Computed values

Crystal	Space group	Case	Theory	Remark	Result	measured
ZrNbTi2V2Ru2	P-4m2	-	MS-PBEl	-	theoretical energy gap 0.00 eV	-
Ba-Ca-Mg-Bi compound BaCaMg<sub>4</sub>Bi<sub>4</sub>	Cmme, orthorhombic	-	PET-MAD-S 1.6 (machine-learned potential)	-	cell volume per atom 31.1 Å³/atom	-
NbRh3B	Pm-3m	-	PET-MAD-S 1.6 (machine-learned potential)	-	ΔE<sub>f</sub> -0.37 eV/atom	-
Mn-Fe-Co-Pd compound MnFeCo<sub>3</sub>Pd<sub>3</sub>	P4mm, tetragonal	-	DFT-PBEsol	-	crystal density 10.08 g/cm^3; ⟨d<sub>NN</sub>⟩ 2.506 Å; length of lattice vector a 3.731 Å; cell parameter along the c axis 7.178 Å; average distance from the Pd site to its 12 nearest neighbors 2.662 Å	-
W-Ta-Ni compound W<sub>2</sub>Ta<sub>3</sub>Ni	P4/mmm, tetragonal	-	r2SCAN-L	doubtful: it includes the strain energy of another functional's geometry	ΔE<sub>f</sub> 0.10 eV/atom	-
Ir4Cu5Al3	P3m1	-	DFT-PBEsol	-	ΔE<sub>f</sub> -0.22 eV/atom	-
SbN<sub>3</sub>	R3, rhombohedral	-	DFT-PBEsol	-	theoretical minimum direct band gap 0.679 eV	-
Ge<sub>3</sub>Sn<sub>8</sub>C	P3m1, trigonal	(0001) biaxial strain, ε = +3%	DFT-HSE06	-	theoretical energy gap 0.00 eV	-
Zr<sub>2</sub>S<sub>3</sub>Se	Fmm2, orthorhombic	at a pressure of 12 GPa	HSE06+D3(BJ)	-	cell volume per atom 16.4 Å³/atom	-
copper cobalt germanide CuCo<sub>5</sub>Ge<sub>3</sub>	P6<sub>3</sub>/mcm, hexagonal	-	PET-OMat-S (machine-learned potential)	-	Hill-averaged shear modulus G<sub>H</sub> 52.08 GPa; isotropic Young's modulus in the Voigt–Reuss–Hill (VRH) scheme 142.6 GPa; stiffness matrix element C11 282.6 GPa; stiffness matrix element C12 171.9 GPa; stiffness matrix element C13 108.9 GPa; stiffness matrix element C33 294.6 GPa	-
In<sub>3</sub>Al<sub>2</sub>BAs<sub>6</sub>	P3m1, trigonal	-	MACE-MPA-0 (machine-learned potential)	-	lowest optical-branch frequency at the BZ center (negative for an imaginary mode) 28.30 cm-1	-
HgInTeI	P3m1	+0.8% biaxial strain in the (0001) plane	r2SCAN+D3(BJ)	-	electron band mass 0.14 m₀	-
Cs<sub>4</sub>Ag<sub>2</sub>PAs	Amm2, orthorhombic	(100) biaxial strain, ε = -1.6%	DFT-r2SCAN	-	hole eff. mass (directional harmonic avg.) 1.062 m₀; elastic strain energy 2.215 meV per atom; average in-plane normal stress (+ tensile, − compressive) -0.595 GPa	-
SnSb<sub>2</sub>O<sub>6</sub>	C2/c, monoclinic	(001) biaxial strain, ε = -0.8%	SOGGA11	-	cell volume per atom 13.2 Å³/atom	-
tantalum cobalt boride TaCo<sub>2</sub>B<sub>4</sub>	Immm, orthorhombic	-	DFT-HSE06	-	cell volume per atom 8.2 Å³/atom	-
C<sub>4</sub>H<sub>8</sub>N<sub>2</sub>OS	P2<sub>1</sub>/c, monoclinic	at a pressure of 4 GPa	HSE06+D3(BJ)	-	theoretical minimum direct band gap 3.890 eV	-
NaFeSb<sub>2</sub>O<sub>6</sub>	R3, rhombohedral	-	PET-OMat-S (machine-learned potential)	not the ground state	stiffness matrix element C44 31.15 GPa; Voigt-Reuss-Hill Poisson ratio ν<sub>VRH</sub> 0.179; longitudinal wave velocity of the polycrystalline aggregate 4.250 km s⁻¹; S-wave velocity of the polycrystalline material 2.658 km s⁻¹; θ<sub>D</sub>^el 362.1 K	-
V<sub>2</sub>Mn<sub>4</sub>GeSi	I4mm, tetragonal	-	MACE-MPA-0 (machine-learned potential)	-	S-wave velocity of the polycrystalline material 3.616 km s⁻¹; θ<sub>D</sub>^el 527.2 K	-
Y<sub>3</sub>GeN	Pm-3m, cubic	-	DFT-PBEsol	-	ΔE<sub>f</sub> -1.12 eV/atom	-
barium titanium sulfide BaTiS<sub>4</sub>	C2/c, monoclinic	(100) biaxial strain, ε = -2%	DFT-PBEsol	doubtful	electron band mass 2.18 m₀	-
cobalt (Co)	Pm-3n, cubic	-	r2SCAN+SOC	-	net magnetization 1.84 μB/atom	Co (phase not stated): saturation moment per atom = 1.72 μB (saturation moment)
CsCl-type cobalt monosilicide	-	(001) biaxial strain, ε = -1.5%	DFT-PBEsol	-	cell volume per atom 10.5 Å³/atom	-
rock-salt thallium chloride	-	(110) biaxial strain, ε = -2%	GAM	-	lowest optical-branch frequency at the BZ center (negative for an imaginary mode) 64.24 cm-1; ε<sub>∞</sub> (isotropic average) 3.839; long-wavelength index of refraction (isotropic average) 1.959	unstrained TlCl (Pm-3m): electronic permittivity = 5.1 (table mostly at 300 K), refractive index = 2.193 (single crystal)
V2SnPt2Te10	Cm	-	rVV10	-	average distance from the Te site to its 3 nearest neighbors 2.809 Å	-
fluorine (F)	I4/mmm, tetragonal	-	vdW-DF3-opt1	-	theoretical energy gap 0.00 eV	-
Mn-Co-Zn compound MnCoZn<sub>4</sub>	Immm, orthorhombic	using the MnRuZn<sub>4</sub> cell parameters	DFT-PBEsol	-	net magnetization 0.72 μB/atom	-
CsLuCl2Br2	R3m	at 1.5 GPa	AM05	-	theoretical energy gap 4.26 eV	-
zirconium vanadium carbide Zr<sub>5</sub>VC<sub>6</sub>	C2/m, monoclinic	(001) biaxial strain, ε = -0.75%	DFT-r2SCAN	-	density of states N(E) averaged over approximately E<sub>F</sub> ± 0.4 eV 0.258 states/eV per atom; elastic strain energy 2.353 meV per atom; average in-plane normal stress (+ tensile, − compressive) -4.049 GPa	-
strontium copper fluoride SrCu<sub>6</sub>F<sub>8</sub>	R-3, rhombohedral	(0001) biaxial strain, ε = +2.25%	DFT-r2SCAN	-	elastic strain energy 2.459 meV per atom; average in-plane normal stress (+ tensile, − compressive) 1.639 GPa	-
Mg3Cd2ZnTe6	P3m1	-	DFT-PBEsol	-	cell volume per atom 32.8 Å³/atom	-
iridium nickel silicide IrNiSi	P4/nmm, tetragonal	-	DFT-PBEsol	without LO-TO splitting	highest optical phonon frequency at Γ 451 cm-1	-
Ba2Cd2AsSbF2	P4mm	on the lattice of Ba2Zn2AsSbF2	DFT-PBEsol	-	Hill-averaged shear modulus G<sub>H</sub> 33.34 GPa; isotropic Young's modulus in the Voigt–Reuss–Hill (VRH) scheme 86.02 GPa; stiffness matrix element C11 133.3 GPa; stiffness matrix element C12 44.29 GPa; stiffness matrix element C13 51.78 GPa	-